RPBE//rev-vdW-DF2 run on dissociation of adsorbed CH3C(CH)CH3 into adsorbed CH3C(C)CH3 and H on the Al/Ru-terminated RuAl(110) surface (remark: not checked against measurements) finished: reaction energy (each species adsorbed separately) = -0.52 eV
rev-vdW-DF2 run on dissociation of Mo(NH3)(CO)5* into Mo(CO)5* and NH3* on Mo/N-terminated β-Mo2N(001) (remark: this method puts whole depositions too far uphill; the program warned about an electronic state) finished: reaction energy (each species adsorbed separately) = -0.91 eV
rev-vdW-DF2 run on decomposition of adsorbed CCHCC(O)CH2CH2CC to adsorbed CCCH2CH2CO and adsorbed CCHC on the Ir(100) surface (remark: not checked against measurements) finished: reaction energy (each species adsorbed separately) = 0.28 eV
optB88-vdW//rev-vdW-DF2 run on H atom transfer from adsorbed CH3NHCH2CH2N(CH3)CH3 to the Al-terminated Ni2Al3(10-11) surface, leaving CH3N(CH3)CH2CH2NCH3* (remark: not checked against measurements) finished: reaction energy (each species adsorbed separately) = -0.86 eV
rev-vdW-DF2 on r2SCAN+rVV10 geometries run on glassy TiO2, reaction Ti-O + H2S → Ti-SH + H-O of one molecule with one Ti-O bond, single site chosen for a low-energy TS and product: bond length 2.08 Å, Ti under attack bound to 5 O, departing O bound to 2 Ti with a bond angle of 143° (remark: the same calculation in r2SCAN+rVV10 missed its lab check on reaction energies; a learned potential made the glass; other bonds change too; the search is unsure in glasses with a metal; the attacked bond doesn't fully break; includes a lasting rearrangement of the glass) finished: reaction energy (from the free gas and the empty glass, negative if favourable) = 0.07 eV
optB88-vdW//rev-vdW-DF2 run on SiCl4(a) → SiCl3(a) + Cl(a) on the Rh(100) facet (remark: not checked against measurements) finished: reaction energy (each species adsorbed separately) = -2.03 eV
rev-vdW-DF2 on r2SCAN+rVV10 geometries run on amorphous Hf2Si2O5N2, reaction Hf-O + NH3 → Hf-NH2 + H-O of one molecule with one Hf-O bond, at one 1.89 Å bond picked as typical, with the attacked Hf bonded to 3 O and 2 N, and the leaving O to 1 Si and 1 Hf at an angle of 157° to the bond (remark: the same calculation in r2SCAN+rVV10 missed its lab check on reaction energies; a learned potential made the glass; the search is unsure in glasses with a metal; the attacked bond doesn't fully break) finished: reaction energy (from the free gas and the empty glass, negative if favourable) = 1.22 eV
RPBE//r2SCAN+rVV10 run on β-ZrF4(-111), ligand transfer F* + In(CH3)3 → CH3* + InF(CH3)2, which hands CH3 to a top Zr atom (originally bonded to 6 F), 1.80 nm² cell (remark: not checked against measurements) finished: reaction energy (from the separated reactants to the separated products) = 1.19 eV, reaction energy (from the separated reactants to the adsorbed products, before desorption) = 0.40 eV, desorption energy of the gaseous product = 0.79 eV
rev-vdW-DF2//r2SCAN+rVV10 run on otherwise H-covered Ge(111), reaction I* + H* → HI(g) (recombinative desorption) at two neighbouring top atoms (Ge-I and Sn-H), 1.25 nm² cell (remark: not checked against measurements) finished: reaction energy (to the separated products) = 1.84 eV
optB88-vdW//rev-vdW-DF2 run on H2O(ad) → OH(ad) + H(ad) on EtCp/Ru(10-15) (EtCp precoverage 1.8 × 10¹⁴ cm⁻²), 1.69 nm² of surface per periodic cell (remark: not checked against measurements) finished: reaction energy (each species adsorbed separately) = -0.84 eV
HSE06-D3(BJ)//r2SCAN+rVV10 run on Ge(001)-(2×1), bare except at the reaction site, reaction Al(CH3)2* → AlCH3* + CH3* (decomposition of an adsorbed fragment; the group's CH3 moves to a surface Ge atom that is three or more bonds from its site, and its Al atom bonds to a surface Ge atom that is two bonds from its site) at the two atoms of one dimer (Ge-Al(CH3)2 and Ge-CH3), cell cross-section 2.56 nm² parallel to the surface (remark: not checked against measurements) finished: reaction energy (to the product, at the best site found) = -0.60 eV
PBE0-D3(BJ) on r2SCAN+rVV10 geometries run on amorphous GeS2, reaction Ge-S + H2S → Ge-SH + H-S of one molecule with one Ge-S bond, mean over 3 typical bonds (remark: the same calculation in r2SCAN+rVV10 missed its lab check on reaction energies; a learned potential made the glass) finished: reaction energy (from the free gas and the empty glass, negative if favourable) = 0.22 eV